{"compound": "gas-phase dissociative electron attachment e⁻ + Si(NMe2)(OMe) → Si(NMe2)⁻ + OCH3", "method": "PBE0-D3(BJ)//ωB97X-D3(BJ)", "remark": "not checked against measurements; a ground state's spin is unsure", "thermochemical threshold energy at 0 K [eV]": 4.09}
{"compound": "4-layer stack of GaSe in AbbA BccB AbbA BccB stacking", "system": "stacking written from the bottom layer up, anion sites capitalized", "method": "r2SCAN+rVV10", "remark": "not checked against measurements", "valence band maximum relative to the vacuum above (at 0.07 of the way from Γ to K) [eV]": -5.501, "share of the valence band maximum on layer 1 from the bottom [%]": 14, "share of the valence band maximum on layer 2 from the bottom [%]": 36, "share of the valence band maximum on layer 3 from the bottom [%]": 36, "share of the valence band maximum on layer 4 from the bottom [%]": 14, "conduction band minimum relative to the vacuum above (at Γ) [eV]": -3.789}
{"compound": "loss of I⁻ from gaseous BClI2⁻ to give BClI", "method": "ωB97M-V//ωB97X-D3(BJ)", "remark": "not checked against measurements", "dissociation energy at 0 K [eV]": 1.45}
{"compound": "polar orthorhombic (Pca21) ZrO2 with Sn on 6.25% of the cation sites", "system": "stress-free, one quasi-random Zr30Sn2O64 cell, single domain, axis 1 the long one and 3 along the polarization as counted from fluorite", "method": "r2SCAN+rVV10", "remark": "not checked against measurements", "elastic constant C44 [GPa]": 87, "elastic constant C55 [GPa]": 82, "elastic constant C66 [GPa]": 123}